Computed values

- SrCu3Si in P4/nmm: r2SCAN meta-GGA bandwidth of hyperbolic dispersion 0.00 eV, C* value in CIELAB colour space 6, CIELAB L* 82, red–green coordinate a* -3, yellowness (b*) 6, smallest eigenvalue of the plasma frequency tensor 4.73 eV
- BaNi2Si2 in I4/mmm: r2SCAN meta-GGA bandwidth of hyperbolic dispersion 0.00 eV, C* value in CIELAB colour space 16, CIELAB L* 74, red–green coordinate a* 9, yellowness (b*) 13, smallest eigenvalue of the plasma frequency tensor 3.49 eV
- LiRuO2 in Pnnm: r2SCAN meta-GGA bandwidth of hyperbolic dispersion 0.81 eV, C* value in CIELAB colour space 9, CIELAB L* 73, red–green coordinate a* 4, yellowness (b*) 7, smallest eigenvalue of the plasma frequency tensor 2.22 eV
- Ta2Te3 in C2/m: r2SCAN meta-GGA bandwidth of hyperbolic dispersion 0.00 eV, C* value in CIELAB colour space 5, CIELAB L* 70, red–green coordinate a* -1, yellowness (b*) 5, smallest eigenvalue of the plasma frequency tensor 1.36 eV
- Pd5SbAs in P4/mmm: r2SCAN meta-GGA bandwidth of hyperbolic dispersion 0.00 eV, C* value in CIELAB colour space 6, CIELAB L* 79, red–green coordinate a* 0.00, yellowness (b*) 6, smallest eigenvalue of the plasma frequency tensor 4.65 eV
- Cs2PdCl5 in P4/mmm: r²SCAN+rVV10 bandwidth of hyperbolic dispersion 1.82 eV, smallest eigenvalue of the plasma frequency tensor 0.14 eV, quasi-static Q_LSPR (−ε_1/ε_2) at 633 nm 0.00
- CsCdIn2 in Cmcm: r²SCAN+rVV10 bandwidth of hyperbolic dispersion 2.17 eV, C* value in CIELAB colour space 4, CIELAB L* 79, red–green coordinate a* -2, yellowness (b*) -4, smallest eigenvalue of the plasma frequency tensor 0.93 eV
- CsTh2Te6 in Amm2: r²SCAN+rVV10 bandwidth of hyperbolic dispersion 1.26 eV, C* value in CIELAB colour space 6, CIELAB L* 61, red–green coordinate a* 5, yellowness (b*) -3, smallest eigenvalue of the plasma frequency tensor 0.03 eV
- CaLuNi2P2 in P63/mmc: r2SCAN meta-GGA bandwidth of hyperbolic dispersion 0.13 eV, C* value in CIELAB colour space 8, CIELAB L* 74, red–green coordinate a* -4, yellowness (b*) 7, smallest eigenvalue of the plasma frequency tensor 1.17 eV
- Mg5Ga3 in C2/m: r2SCAN meta-GGA bandwidth of hyperbolic dispersion 0.00 eV, C* value in CIELAB colour space 0.00, CIELAB L* 91, red–green coordinate a* 0.00, yellowness (b*) 0.00, smallest eigenvalue of the plasma frequency tensor 5.06 eV
- Mg2Pd in Pnma: r2SCAN meta-GGA bandwidth of hyperbolic dispersion 0.00 eV, C* value in CIELAB colour space 13, CIELAB L* 90, red–green coordinate a* -2, yellowness (b*) 13, smallest eigenvalue of the plasma frequency tensor 5.79 eV
- Pt8Si in Cmmm: r2SCAN meta-GGA bandwidth of hyperbolic dispersion 0.00 eV, C* value in CIELAB colour space 6, CIELAB L* 86, red–green coordinate a* 1, yellowness (b*) 6, smallest eigenvalue of the plasma frequency tensor 4.32 eV
- Cu3AlO2 in P-3m1: r2SCAN meta-GGA bandwidth of hyperbolic dispersion 0.91 eV, C* value in CIELAB colour space 9, CIELAB L* 76, red–green coordinate a* -3, yellowness (b*) 8, smallest eigenvalue of the plasma frequency tensor 0.97 eV
- Sc2PdPt in P4/mmm: r2SCAN meta-GGA bandwidth of hyperbolic dispersion 0.00 eV, C* value in CIELAB colour space 34, CIELAB L* 74, red–green coordinate a* -1, yellowness (b*) 34, smallest eigenvalue of the plasma frequency tensor 6.63 eV
- PdAsSe in P2_13: r²SCAN+rVV10 bandwidth of hyperbolic dispersion 0.00 eV, C* value in CIELAB colour space 3, CIELAB L* 72, red–green coordinate a* 2, yellowness (b*) -3, smallest eigenvalue of the plasma frequency tensor 3.59 eV
- LuHg2 in P6/mmm: r²SCAN+rVV10 bandwidth of hyperbolic dispersion 0.00 eV, C* value in CIELAB colour space 7, CIELAB L* 79, red–green coordinate a* 2, yellowness (b*) 7, smallest eigenvalue of the plasma frequency tensor 5.50 eV